Formula  Case  Theory  Calculated bandgap energy [eV]
hexagonal La₂O₂S  +4.5% equibiaxial strain in (0001)  PW91  3.1